Computed values

- LuBeF5 [C2/c]: DFT (r2SCAN) (remark: without LO-TO splitting) highest zone-center phonon frequency 870 cm-1
- ZrB2O4F2 [Fmm2]: hybrid DFT (HSE06) (remark: without LO-TO splitting) highest zone-center phonon frequency 1466 cm-1
- Cs2AgBiI6 [I4/m]: r2SCAN+rVV10 (remark: without LO-TO splitting) highest zone-center phonon frequency 129 cm-1
- Zr2O3(C4O4) [Cmmm]: r2SCAN+rVV10 (remark: without LO-TO splitting) highest zone-center phonon frequency 1833 cm-1
- AsSeI [P2_1/c]: r2SCAN+rVV10 (remark: without LO-TO splitting) highest zone-center phonon frequency 266 cm-1
- KMg4BiAs2 [P4/mmm]: DFT (r2SCAN) (remark: without LO-TO splitting) highest zone-center phonon frequency 288 cm-1
- LiAgSn2Te3 [R3m]: r2SCAN+rVV10 (remark: without LO-TO splitting) highest zone-center phonon frequency 294 cm-1
- CdAlCl4 [P-1]: r2SCAN+rVV10 (remark: without LO-TO splitting) highest zone-center phonon frequency 533 cm-1